Computed values

MnFrP (space group P4/nmm)
functional: r²SCAN with spin–orbit coupling
μ_orb of Mn (spins ∥ c): 0.007 μB
Mn orbital moment for magnetization along the a axis: 0.005 μB

MoFeCo6 (space group P4/mmm)
functional: r²SCAN with spin–orbit coupling
μ_orb of Mo (spins ∥ c): 0.011 μB
μ_orb of Fe (spins ∥ c): 0.052 μB
Mo orbital moment for magnetization along the a axis: 0.005 μB
Fe orbital moment for magnetization along the a axis: 0.051 μB

NiFe (space group C2/m)
functional: r²SCAN with spin–orbit coupling
m_orb(Fe) for M ∥ [1 0 0.78]: 0.052 μB
m_orb(Ni) for M ∥ [1 0 0.78]: 0.049 μB
Fe orbital moment for magnetization along the b axis: 0.047 μB

YCr2SiC (space group Cmcm)
functional: r²SCAN with spin–orbit coupling
Cr orbital moment for magnetization along the a axis: -0.011 μB
μ_orb of Cr (spins ∥ c): -0.011 μB

Ca2BiFeO6 (space group C2/m)
functional: r²SCAN with spin–orbit coupling
m_orb(Fe) for M ∥ [1 −0.05 0.67]: 0.014 μB
m_orb(Fe) for M ∥ [0.12 −0.78 1]: 0.014 μB

V4WFe (space group P4/mmm)
functional: r²SCAN with spin–orbit coupling
μ_orb of Fe (spins ∥ c): 0.037 μB
Fe orbital moment for magnetization along the a axis: 0.039 μB

MgCrB4 (space group Immm)
functional: r²SCAN with spin–orbit coupling
orbital moment μ_L of Cr with magnetisation parallel to [4 −3 0]: -0.017 μB
m_orb(Cr) for M ∥ [1 0.44 0]: -0.017 μB

MoPt2-type Ni2Cr (space group Immm)
functional: r²SCAN with spin–orbit coupling
Cr orbital moment for magnetization along the a axis: 0.009 μB
Cr orbital moment for magnetization along the b axis: -0.001 μB

CrBaS3 (space group P63/mmc)
functional: r²SCAN with spin–orbit coupling
μ_orb of Cr (spins ∥ c): -0.016 μB

MnMg6CaO8 (space group P4/mmm)
functional: r²SCAN with spin–orbit coupling
μ_orb of Mn (spins ∥ c): 0.003 μB
Mn orbital moment for magnetization along the a axis: 0.003 μB

Ti4Nb2In (space group C2/m)
functional: r²SCAN with spin–orbit coupling
m_orb(Nb) for M ∥ [0.02 0 1]: -0.010 μB
m_orb(In) for M ∥ [0.02 0 1]: -0.003 μB

LaYCo2Ga2 (space group P-3m1)
functional: r²SCAN with spin–orbit coupling
m_orb(Co) for M ∥ [0.50 1 −0.38]: 0.098 μB

Fe2NiAl4 (space group I4/mmm)
functional: r²SCAN with spin–orbit coupling
μ_orb of Fe (spins ∥ c): 0.042 μB
Fe orbital moment for magnetization along the a axis: 0.041 μB

YNiRh4Ga2 (space group P4/mmm)
functional: r²SCAN with spin–orbit coupling
μ_orb of Rh (spins ∥ c): 0.016 μB
Rh orbital moment for magnetization along the a axis: 0.009 μB

Bi2MnZr3Hf3 (space group P-62m)
functional: r²SCAN with spin–orbit coupling
μ_orb of Hf (spins ∥ c): -0.013 μB
μ_orb of Mn (spins ∥ c): -0.035 μB
Hf orbital moment for magnetization along the b axis: -0.010 μB

FeCr5V6 (space group Immm)
functional: r²SCAN with spin–orbit coupling
Fe orbital moment for magnetization along the b axis: 0.037 μB
Fe orbital moment for magnetization along the a axis: 0.037 μB

CrMoC (space group P21/c)
functional: r²SCAN with spin–orbit coupling
orbital moment μ_L of Mo with magnetisation parallel to [2 0 −3]: -0.002 μB
orbital moment μ_L of Cr with magnetisation parallel to [2 0 −3]: 0.004 μB
Mo orbital moment for magnetization along the b axis: 0.002 μB
Cr orbital moment for magnetization along the b axis: -0.001 μB

Y2Co3Si (space group P63/mmc)
functional: r²SCAN with spin–orbit coupling
μ_orb of Y (spins ∥ c): -0.006 μB
Y orbital moment for magnetization along the a axis: -0.014 μB

In2FeHf6 (space group P-62m)
functional: r²SCAN with spin–orbit coupling
μ_orb of Fe (spins ∥ c): 0.026 μB

RuNi3V2 (space group Cmmm)
functional: r²SCAN with spin–orbit coupling
Ru orbital moment for magnetization along the b axis: 0.013 μB
μ_orb of Ru (spins ∥ c): 0.011 μB

CrRaF4 (space group I4/mcm)
functional: r²SCAN with spin–orbit coupling
μ_orb of Cr (spins ∥ c): -0.010 μB

FeTiGe (space group P-62m)
functional: r²SCAN with spin–orbit coupling
Ti orbital moment for magnetization along the a axis: -0.009 μB
Fe orbital moment for magnetization along the a axis: 0.052 μB
orbital moment μ_L of Fe with magnetisation parallel to [120]: 0.048 μB

PdMnTi2Sb2 (space group R3m)
functional: r²SCAN with spin–orbit coupling
μ_orb of Mn (spins ∥ c): 0.026 μB
Mn orbital moment for magnetization along the a axis: 0.022 μB

Pt2RhNi7 (space group P-1)
functional: r²SCAN with spin–orbit coupling
m_orb(Rh) for M ∥ [1 0.17 −0.26]: 0.019 μB
m_orb(Pt) for M ∥ [1 0.17 −0.26]: 0.051 μB
m_orb(Rh) for M ∥ [1 −0.05 0.95]: 0.035 μB
m_orb(Pt) for M ∥ [1 −0.05 0.95]: 0.071 μB